With r²SCAN+D3(BJ), we obtain for a substitutional W impurity at the Ta site (W(Ta)) (site 2 of 3) in 4Ha-tantalum diselenide (site fraction 1/16) (remark: doubtful: the cells may differ in a second way, such as a distortion that only some of them made, so their differences needn't come from the stated change) a DOS near EF (about ±0.4 eV) of 0.589 states/eV per atom.
With PBEsol, we obtain for a neutral native La interstitial (La(i)) in LaMn4Al8 (space group No. 139) (supercell size: 26 atoms) (remark: not the ground state) a maximum displacement of a host atom from its unrelaxed position of 1.199 Å.
Calculations on a (001)-oriented Ta3Al surface (space group No. 63) (4.7-Å-thick slab) with r2SCAN yield a WF of 4.78 eV.
With r²SCAN+D3(BJ), we obtain for the (100) surface of Rb2CuAuCl6 (space group I4/mmm) (14.0 Å film) an electron affinity of 5.48 eV.